Within r²SCAN+rVV10, the reaction Si-Si + HCl → Si-Cl + H-Si of one molecule with one Si-Si bond in SiOₓ (amorphous, x = 1.75, cell formula Si<sub>40</sub>O<sub>70</sub>) (pre-reaction complex at a typical Si–Si site, d = 2.29 Å, attacked Si coordinated by 3 O and 1 Si, leaving Si by 3 O and 1 Si making 108°, 109° and 111° with the bond) (remark: the glass is a bond-switching model) is found to have a Si···Si separation between the attacked centre and the departing atom of 2.29 Å, an internuclear distance r between the attacked silicon and the chlorine of the attacking molecule of 3.83 Å, a separation between the incoming molecule's Cl and the transferred H of 1.29 Å and a distance between the leaving Si and the transferred H of 3.63 Å.
Within r²SCAN+rVV10, the reaction Si-Si + HCl → Si-Cl + H-Si of one molecule with one Si-Si bond in amorphous hydrogenated silicon-rich nitride (SiN:H) with 13 atomic percent hydrogen (simulation cell Si<sub>52</sub>N<sub>56</sub>H<sub>16</sub>) (at one 2.43 Å bond picked for a low transition state, with the attacked Si bonded to 3 N and 1 Si, and the leaving Si to 1 H, 2 N and 1 Si at angles of 106°, 110° and 117° to the bond, with the molecule beside it, before it reacts) (remark: the glass is a bond-switching model) is found to have a Si···Si separation between the attacked centre and the departing atom of 2.43 Å, an internuclear distance r between the attacked silicon and the chlorine of the attacking molecule of 5.38 Å, a separation between the incoming molecule's Cl and the transferred H of 1.33 Å and a distance between the leaving Si and the transferred H of 3.70 Å.